Va_Li⁰ in ilmenite-type LiAsO3 (space group #148) (40-atom supercell) was studied in PBEsol+D3(BJ), where its net spin moment of the cell equals 1 μB and its largest spin moment on one atom equals 0.055 μB.

Within PBE, Fe_Co in B20 CoSi (substitution level 1/16) (remark: doubtful) is found to have a net spin moment of the cell of 0.158 μB and a largest spin moment on one atom of 0.016 μB.